Relaxed structures from a DFT study of N on As's site at the Ga core of the 90° Shockley partial in GaAs (F-43m)

They can include metastable forms and reference structures, such as a clean host or a free molecule. Learned potentials proposed many of the starting structures, and made any amorphous part.

The defect in the dipole's cell (As287Ga288N, charge +1, net moment 1 μB), relaxed in r2SCAN:
576
Lattice="19.6274 -19.6999 0.0151 21.968 19.6999 -0.0305 0 0 16.0337" pbc="T T T"
As 15.689 -13.531 0.009
Ga 18.012 -12.71 0.008
As 10.983 -10.251 0.019
As 17.975 -10.251 0.008
Ga 20.295 -9.438 0.005
As 20.327 -6.979 0.008
As 27.202 -6.994 0
Ga 22.646 -6.161 0.006
Ga 29.506 -6.204 0.019
Ga 8.59 -6.099 0.004
Ga 15.703 -6.14 0.004
As 15.822 -3.682 0.003
As 22.762 -3.7 0.005
As 29.562 -3.745 0.013
Ga 3.812 -2.864 0.001
Ga 18.183 -2.871 0.007
Ga 25.08 -2.866 -0.004
As 18.501 -0.424 0.015
Ga 1.112 0.418 0.006
Ga 7.891 0.422 -0.004
Ga 20.832 0.416 -0.006
As 35.456 2.828 0.003
As 21.129 2.865 0.001
Ga 16.615 3.75 -0.007
Ga 23.463 3.705 -0.003
Ga 37.77 3.711 -0.014
As 30.603 6.106 0.03
As 16.703 6.184 0.006
As 23.578 6.161 -0.001
Ga 18.999 6.988 -0.001
Ga 25.909 6.976 0.002
Ga 32.942 6.958 -0.001
As 12.134 9.419 -0.011
As 19.021 9.435 0.002
As 25.947 9.438 -0.003
Ga 14.431 10.209 0.028
Ga 21.319 10.263 -0.007
Ga 28.273 10.263 0.007
As 21.282 12.719 -0.012
As 28.248 12.73 -0.012
Ga 16.69 13.465 -0.009
Ga 23.584 13.543 -0.017
Ga 18.851 16.799 -0.022
As 3.452 -0.414 0.051
Ga 30.589 3.619 0.086
As 14.405 12.647 0.069
Ga 31.873 -3.016 0.216
Ga 13.877 0.617 0.258
As 32.431 -0.625 0.723
Ga 11.609 0.638 1.231
As 34.726 -0.614 1.74
Ga 12.171 -6.041 1.943
As 12.22 -3.549 1.851
As 28.787 -0.476 1.949
Ga 24.316 0.424 1.935
As 10.966 2.945 1.887
Ga 6.514 3.74 1.893
Ga 8.713 7.02 1.943
As 17.018 -16.813 2.001
Ga 19.332 -15.986 1.994
As 19.19 -13.536 2.005
As 26.066 -13.523 1.983
Ga 14.481 -12.744 2.015
Ga 21.496 -12.722 1.999
As 14.471 -10.261 2.009
As 21.452 -10.269 2.002
As 28.311 -10.253 1.992
Ga 23.761 -9.466 1.993
Ga 30.619 -9.503 2.004
Ga 9.815 -9.386 2.023
Ga 16.808 -9.435 2.016
As 30.608 -7.077 2.01
As 16.842 -6.966 2.021
As 23.779 -7.007 2
As 9.824 -6.89 2.004
Ga 19.18 -6.158 2.015
Ga 26.076 -6.179 2.002
As 5.022 -3.672 2.016
As 19.302 -3.696 2.021
As 26.165 -3.722 1.999
Ga 35.108 -3.034 2.008
Ga 21.642 -2.868 2.007
Ga 28.469 -2.935 2.013
Ga 7.343 -2.81 2.041
Ga 14.665 -2.813 1.985
As 21.959 -0.417 1.99
Ga 4.633 0.427 2.04
Ga 17.461 0.417 2.048
Ga 39.283 0.433 1.966
As 4.261 2.871 1.986
As 17.689 2.871 2.004
As 24.626 2.871 1.991
Ga 34.167 3.576 2.01
Ga 20.001 3.696 2.005
Ga 27.003 3.669 1.999
Ga 13.208 3.833 1.964
As 27.085 6.139 2
As 34.108 6.077 1.995
As 13.27 6.247 2.002
As 20.12 6.151 2.005
Ga 29.435 6.944 2.039
Ga 15.576 6.989 2.011
Ga 22.43 6.985 2.003
As 15.583 9.423 2.027
As 22.469 9.443 2
As 29.462 9.433 2.011
Ga 17.873 10.242 2.008
Ga 24.784 10.269 1.999
As 17.835 12.69 2.006
As 24.76 12.731 1.992
Ga 20.12 13.525 1.994
Ga 27.077 13.565 1.995
As 20.011 15.979 1.981
Ga 22.291 16.818 1.975
As 21.972 19.276 1.976
Ga 32.893 -6.3 2.116
As 7.024 -0.351 2.139
As 15.153 -0.395 2.078
As 31.714 2.772 2.139
As 32.856 -3.869 2.241
Ga 31.032 0.398 2.453
As 11.628 -0.346 3.608
Ga 11.141 -2.763 3.914
As 38.085 -0.426 3.91
Ga 27.64 0.403 3.903
Ga 35.7 0.418 3.877
Ga 9.88 3.818 3.917
As 9.853 6.242 3.944
As 20.468 -16.824 4.013
Ga 22.756 -15.988 4.013
As 15.693 -13.542 4.013
As 22.633 -13.545 4.011
Ga 18.019 -12.724 4.012
Ga 24.925 -12.738 4.006
As 10.98 -10.255 4.024
As 17.983 -10.264 4.013
As 24.879 -10.293 4.008
Ga 20.304 -9.451 4.011
Ga 27.167 -9.479 4.001
Ga 13.305 -9.386 4.002
As 20.333 -6.993 4.011
As 27.16 -7.046 4.008
As 13.321 -6.894 3.98
Ga 29.468 -6.334 4.014
Ga 22.652 -6.18 4.009
Ga 15.679 -6.11 4.021
Ga 8.666 -6.024 4.021
As 29.459 -3.919 4.002
As 36.242 -3.765 4.03
As 22.762 -3.718 4.005
As 15.769 -3.642 4.032
As 8.68 -3.516 4.018
Ga 3.792 -2.883 4.013
Ga 18.154 -2.852 4.02
Ga 25.072 -2.881 4
As 3.46 -0.426 4.004
As 25.339 -0.426 3.975
Ga 1.137 0.423 3.989
Ga 20.854 0.418 4.025
As 28.146 2.827 4.025
As 14.262 2.886 3.964
As 21.132 2.869 4.009
As 35.442 2.862 3.994
As 7.599 3.009 3.987
Ga 16.569 3.688 4.009
Ga 23.471 3.7 3.999
Ga 37.79 3.701 3.976
As 16.674 6.141 4.016
As 23.588 6.162 4.002
Ga 32.942 6.949 4.007
Ga 12.144 7.026 4.005
Ga 18.977 6.961 4.009
Ga 25.921 6.984 4.002
As 12.132 9.45 4.012
As 19.011 9.413 4.008
As 25.965 9.454 4
Ga 14.442 10.198 4.04
Ga 21.309 10.25 4.005
Ga 28.296 10.294 4.008
As 21.274 12.706 3.999
As 28.3 12.779 3.995
Ga 16.692 13.484 4.019
Ga 23.575 13.532 3.994
As 23.462 15.988 3.983
Ga 18.857 16.821 3.978
As 18.498 -0.406 4.081
Ga 13.98 0.427 4.056
Ga 30.571 3.612 4.132
As 30.597 6.099 4.072
As 14.425 12.627 4.08
Ga 31.668 -3.042 4.244
Ga 8.007 0.621 4.198
As 31.15 -0.638 4.772
Ga 10.392 0.628 5.462
As 28.846 -0.624 5.763
As 34.778 -0.479 5.922
Ga 39.26 0.422 5.925
As 10.929 2.966 5.93
As 16.999 -16.82 6.021
Ga 19.322 -15.997 6.033
As 19.181 -13.544 6.024
As 26.066 -13.518 6.029
Ga 14.517 -12.701 6.016
Ga 21.489 -12.731 6.025
As 21.444 -10.277 6.022
As 28.315 -10.259 6.005
As 14.489 -10.232 6.003
Ga 23.753 -9.478 6.025
Ga 30.614 -9.481 6.034
Ga 9.815 -9.392 6.031
Ga 16.822 -9.426 6.013
As 30.606 -7.052 6.041
As 16.855 -6.965 6.009
As 23.765 -7.021 6.021
As 9.822 -6.897 6.032
Ga 19.191 -6.157 6.013
Ga 26.061 -6.207 6.013
Ga 12.17 -6.056 6.004
As 26.125 -3.76 6.013
As 5.007 -3.695 6.014
As 19.312 -3.7 6.009
As 12.217 -3.564 5.994
Ga 28.424 -3.029 5.988
Ga 21.651 -2.874 6.008
Ga 35.081 -2.943 6.016
Ga 7.325 -2.84 6.014
As 21.973 -0.424 6.019
Ga 4.509 0.432 6.017
Ga 24.294 0.435 5.999
As 4.262 2.882 6.012
As 17.663 2.867 6.027
As 24.61 2.88 6.009
Ga 13.239 3.733 5.99
Ga 19.992 3.685 6.013
Ga 26.97 3.697 6.001
Ga 34.246 3.693 6.033
As 20.114 6.145 6.013
As 13.254 6.176 6
As 27.074 6.158 6.013
As 34.161 6.156 6.008
Ga 8.722 7.005 5.972
Ga 15.555 6.965 6.023
Ga 22.429 6.974 6.007
Ga 29.419 6.971 6.048
As 15.575 9.405 6.041
As 22.467 9.434 6.008
As 29.455 9.45 6.021
Ga 17.871 10.222 6.013
Ga 24.783 10.257 6.004
As 17.843 12.669 6.011
As 24.754 12.718 5.997
Ga 20.121 13.53 6.001
Ga 27.07 13.546 5.996
As 20.013 15.989 5.987
Ga 22.296 16.827 5.988
As 21.988 19.288 5.959
Ga 32.901 -6.289 6.094
Ga 14.629 -2.779 6.055
As 6.82 -0.407 6.077
Ga 17.291 0.423 6.072
As 31.916 2.827 6.149
Ga 6.523 3.748 6.083
As 32.869 -3.856 6.173
As 14.88 -0.324 6.196
Ga 32.551 0.444 6.457
As 10.16 -0.417 7.698
Ga 10.824 -2.808 7.917
As 25.498 -0.422 7.939
Ga 27.892 0.418 7.898
Ga 35.932 0.392 7.877
As 20.506 -16.82 8.046
As 15.689 -13.53 8.024
As 22.647 -13.547 8.035
Ga 18.013 -12.71 8.027
As 10.983 -10.251 8.036
As 17.975 -10.251 8.023
As 24.901 -10.288 8.036
Ga 13.316 -9.414 8.012
Ga 20.296 -9.438 8.023
Ga 27.185 -9.44 8.008
As 20.327 -6.98 8.023
As 27.202 -6.993 8.018
As 13.352 -6.939 7.989
Ga 22.646 -6.162 8.019
Ga 29.506 -6.204 8.038
Ga 8.591 -6.111 8.042
Ga 15.703 -6.139 8.015
As 36.23 -3.794 8.003
As 15.823 -3.68 8.01
As 22.762 -3.7 8.018
As 29.562 -3.745 8.031
Ga 3.822 -2.861 8.032
Ga 18.184 -2.87 8.017
Ga 25.08 -2.865 8.011
As 18.504 -0.423 8.019
As 38.229 -0.437 7.957
Ga 1.134 0.42 8.021
Ga 20.834 0.416 8.001
As 35.456 2.829 8.016
As 21.129 2.866 8.016
As 28.183 2.857 7.982
As 14.31 3.01 8.048
Ga 23.463 3.705 8.012
Ga 37.771 3.712 8
Ga 9.86 3.782 7.965
Ga 16.606 3.754 8.036
As 30.603 6.106 8.046
As 9.838 6.213 7.978
As 16.701 6.187 8.03
As 23.578 6.161 8.015
Ga 12.133 6.986 8.002
Ga 18.998 6.99 8.02
Ga 25.909 6.975 8.019
Ga 32.942 6.959 8.014
As 12.134 9.414 8.009
As 19.021 9.437 8.022
As 25.947 9.438 8.015
Ga 14.43 10.206 8.046
Ga 21.32 10.265 8.012
Ga 28.272 10.26 8.027
As 21.284 12.721 8.007
As 28.247 12.728 8.011
Ga 16.689 13.464 8.008
Ga 23.588 13.546 8.004
As 23.484 16.003 7.993
Ga 18.852 16.798 7.993
Ga 22.817 -15.994 8.073
Ga 24.945 -12.749 8.057
As 8.499 -3.644 8.056
As 3.489 -0.406 8.066
Ga 7.891 0.434 8.097
As 7.629 2.892 8.126
Ga 30.589 3.62 8.1
As 14.405 12.645 8.087
Ga 31.872 -3.016 8.233
Ga 13.855 0.626 8.297
As 32.431 -0.626 8.74
Ga 11.611 0.629 9.341
As 34.726 -0.616 9.755
As 12.242 -3.566 9.878
Ga 24.316 0.425 9.95
As 16.998 -16.816 10.021
Ga 19.305 -15.986 10.026
As 19.182 -13.534 10.027
Ga 14.478 -12.744 10.03
Ga 21.488 -12.718 10.033
As 14.47 -10.261 10.024
As 21.446 -10.264 10.024
As 28.306 -10.248 10.009
Ga 30.616 -9.508 10.023
Ga 9.818 -9.391 10.045
Ga 16.806 -9.434 10.029
Ga 23.75 -9.444 10.021
As 30.607 -7.082 10.028
As 16.841 -6.965 10.034
As 23.773 -6.991 10.021
As 9.831 -6.897 10.033
Ga 19.179 -6.155 10.028
Ga 26.074 -6.175 10.018
Ga 12.18 -6.052 9.964
As 19.302 -3.694 10.033
As 26.164 -3.718 10.016
As 5.043 -3.643 10.046
Ga 35.107 -3.036 10.024
Ga 21.64 -2.865 10.019
Ga 28.468 -2.933 10.03
Ga 14.682 -2.809 9.998
As 28.786 -0.475 9.966
As 21.959 -0.415 10.001
Ga 39.281 0.43 9.975
As 10.873 2.921 9.981
As 17.7 2.868 10.027
As 24.63 2.872 10.005
Ga 34.163 3.575 10.023
Ga 20.008 3.697 10.023
Ga 27.005 3.669 10.014
Ga 13.139 3.815 10.038
As 27.087 6.139 10.017
As 34.106 6.076 10.01
As 13.253 6.229 10.026
As 20.125 6.152 10.022
Ga 8.693 7.029 9.975
Ga 15.562 6.979 10.035
Ga 22.434 6.988 10.02
As 15.574 9.414 10.046
As 22.475 9.448 10.018
As 29.463 9.433 10.03
Ga 17.866 10.236 10.028
Ga 24.791 10.278 10.017
As 17.831 12.684 10.024
As 24.77 12.743 10.011
Ga 20.116 13.521 10.012
Ga 27.09 13.587 10.016
As 20.007 15.975 9.997
Ga 22.287 16.814 9.992
As 21.971 19.272 9.98
As 26.089 -13.599 10.064
Ga 32.891 -6.302 10.134
Ga 7.359 -2.733 10.118
As 15.175 -0.394 10.087
Ga 4.634 0.431 10.084
Ga 17.474 0.412 10.055
As 4.356 2.882 10.09
Ga 29.436 6.944 10.056
As 31.712 2.772 10.153
As 32.855 -3.871 10.258
As 7.024 -0.248 10.252
Ga 6.688 3.633 10.344
Ga 31.032 0.398 10.469
As 11.704 -0.351 11.659
Ga 11.182 -2.746 11.934
As 38.083 -0.431 11.922
Ga 27.638 0.405 11.921
Ga 35.698 0.416 11.892
As 20.444 -16.829 12.031
Ga 22.729 -16.003 12.038
As 15.684 -13.542 12.029
As 22.636 -13.549 12.029
Ga 18.008 -12.719 12.029
Ga 24.929 -12.719 12.021
As 10.983 -10.261 12.042
As 17.976 -10.259 12.029
As 24.87 -10.278 12.025
Ga 27.16 -9.471 12.016
Ga 13.308 -9.39 12.021
Ga 20.296 -9.443 12.028
As 20.328 -6.985 12.028
As 27.158 -7.04 12.024
As 13.326 -6.9 12.001
Ga 29.468 -6.333 12.03
Ga 22.644 -6.164 12.025
Ga 15.683 -6.111 12.037
Ga 8.672 -6.006 12.041
As 29.459 -3.918 12.019
As 36.235 -3.774 12.047
As 22.757 -3.706 12.022
As 15.777 -3.644 12.048
As 8.71 -3.493 12.048
Ga 3.777 -2.878 12.032
Ga 18.159 -2.853 12.037
Ga 25.07 -2.878 12.017
As 3.426 -0.432 12.019
As 25.336 -0.423 11.992
Ga 1.118 0.416 12.002
Ga 20.861 0.417 12.04
As 28.146 2.828 12.042
As 14.266 2.87 11.988
As 21.145 2.868 12.023
As 35.427 2.859 12.01
N 7.627 3.056 12.03
Ga 9.541 3.725 11.969
Ga 16.567 3.684 12.024
Ga 23.479 3.702 12.014
Ga 37.769 3.7 11.991
As 16.676 6.137 12.033
As 9.789 6.175 11.956
As 23.593 6.164 12.018
Ga 32.943 6.945 12.024
Ga 12.096 6.969 12.023
Ga 18.978 6.959 12.024
Ga 25.924 6.988 12.018
As 12.106 9.408 12.029
As 19.01 9.411 12.025
As 25.97 9.46 12.017
Ga 21.308 10.248 12.021
Ga 28.3 10.303 12.025
As 21.272 12.704 12.015
As 28.308 12.791 12.014
Ga 16.682 13.473 12.035
Ga 23.573 13.53 12.011
As 23.453 15.982 11.999
Ga 18.851 16.814 11.994
As 18.508 -0.409 12.093
Ga 14.012 0.401 12.076
Ga 30.571 3.612 12.149
As 30.598 6.098 12.089
Ga 14.419 10.175 12.056
As 14.414 12.609 12.096
Ga 8.029 1.015 12.247
Ga 31.668 -3.042 12.261
As 31.15 -0.638 12.789
Ga 10.265 0.707 13.303
Ga 6.677 3.649 13.707
As 28.846 -0.623 13.78
As 34.781 -0.48 13.94
Ga 39.25 0.418 13.941
As 10.881 3.003 13.894
As 16.973 -16.825 14.032
Ga 19.287 -15.997 14.035
As 26.085 -13.589 13.982
As 19.171 -13.542 14.035
Ga 14.515 -12.701 14.035
Ga 21.48 -12.726 14.027
As 21.437 -10.271 14.034
As 28.309 -10.253 14.018
As 14.488 -10.232 14.024
Ga 23.741 -9.456 14.03
Ga 30.61 -9.484 14.046
Ga 9.818 -9.393 14.045
Ga 16.821 -9.424 14.032
As 16.855 -6.963 14.029
As 23.759 -7.004 14.034
As 9.828 -6.899 14.043
Ga 19.189 -6.154 14.033
Ga 26.06 -6.204 14.031
Ga 12.175 -6.054 14.023
As 26.125 -3.758 14.03
As 5.017 -3.671 14.021
As 19.311 -3.698 14.031
As 12.229 -3.566 14.017
Ga 28.424 -3.028 14.004
Ga 21.649 -2.87 14.03
Ga 35.08 -2.944 14.033
Ga 7.314 -2.74 13.988
As 21.97 -0.421 14.041
As 6.768 -0.305 14.004
Ga 4.466 0.416 14.041
Ga 24.292 0.436 14.018
As 4.341 2.878 13.957
As 17.683 2.863 14.031
As 24.612 2.881 14.028
Ga 13.195 3.749 13.97
Ga 20.004 3.685 14.024
Ga 26.972 3.698 14.02
As 20.12 6.145 14.028
As 13.255 6.183 14.012
As 27.076 6.159 14.03
As 34.16 6.154 14.027
Ga 8.703 7.016 13.969
Ga 15.555 6.968 14.035
Ga 22.433 6.977 14.022
As 22.471 9.437 14.023
As 29.457 9.451 14.037
Ga 17.868 10.222 14.028
Ga 24.787 10.263 14.02
As 17.839 12.667 14.026
As 24.76 12.726 14.013
Ga 20.117 13.528 14.017
Ga 27.076 13.566 14.011
As 20.005 15.985 14.003
Ga 22.287 16.823 14.002
As 21.973 19.282 13.974
As 30.605 -7.055 14.055
Ga 32.899 -6.291 14.109
Ga 14.639 -2.787 14.074
Ga 17.311 0.418 14.089
Ga 34.243 3.691 14.053
Ga 29.42 6.972 14.065
As 15.573 9.406 14.056
As 32.868 -3.857 14.189
As 14.915 -0.337 14.212
As 31.913 2.826 14.168
Ga 32.553 0.443 14.474
As 10.167 -0.371 15.586
Ga 10.809 -2.758 15.907
Ga 27.892 0.418 15.916
Ga 35.933 0.391 15.897
As 7.634 2.885 15.895
Ga 9.862 3.795 15.947
As 20.496 -16.821 16.016
Ga 22.807 -15.997 15.992
As 22.644 -13.548 16.025
Ga 24.941 -12.748 15.994
As 24.9 -10.287 16.015
Ga 13.316 -9.413 16.033
Ga 27.185 -9.441 16.023
As 13.352 -6.937 16.01
As 36.229 -3.793 16.021
As 8.496 -3.633 16.019
As 25.497 -0.422 15.958
As 38.23 -0.437 15.98
As 28.183 2.857 16.001
As 14.323 3.003 16.008
As 9.838 6.224 15.973
Ga 12.135 6.992 16.013
As 23.477 15.999 16.005
